According to r2SCAN+U, CrErO$_{4}$ (I4$_{1}$/a, no. 88) (remark: 4f levels left out) has an energy above the convex hull of 10 meV per atom, a ρ$_{calc}$ of 6.87 g/cm3 and a net magnetic moment excluding 4f moments of 0.00 μB per formula unit.

According to r²SCAN, AlCo$_{2}$Y (Pmma, no. 51) has a mean net atomic charge of Y from Bader analysis of 1.54 e, a mean net atomic charge of Co from Bader analysis of -0.74 e and a mean net atomic charge of Al from Bader analysis of -0.06 e.

According to r2SCAN+rVV10, Tl3LaY2Se6 (C2/m) has a ΔE$_{f}$ of -1.61 eV per atom.

According to r2SCAN+rVV10, C$_{16}$H$_{16}$BeN$_{2}$O$_{3}$ (P-1, no. 2) has an electron m* at 13° relative to [1−10] of 3.5 m_e, an electron m* at 15° relative to [10−1] of 4.1 m_e and an electron m* at 23° relative to [111] of 7.1 m_e.